Formula & Symmetry & Method & Result \\
\hline
Am$_{2}$ReO$_{5}$ & I4/m, tetragonal & HSE06 & theoretical minimum direct band gap 1.85 eV \\
Sr$_{14}$Sn$_{3}$As$_{12}$ & R3, rhombohedral & HSE06 & theoretical minimum direct band gap 1.51 eV; theoretical band gap including spin-orbit coupling 1.46 eV; theoretical minimum direct band gap with spin-orbit coupling 1.48 eV \\
LaCo$_{2}$PaO$_{6}$ & R$\bar{3}$, rhombohedral & HSE06 & theoretical minimum direct band gap 4.04 eV; theoretical band gap including spin-orbit coupling 3.96 eV \\
SrZr(PO4)2 & P-3m1 & HSE06 & theoretical minimum direct band gap 5.53 eV; theoretical band gap including spin-orbit coupling 5.42 eV \\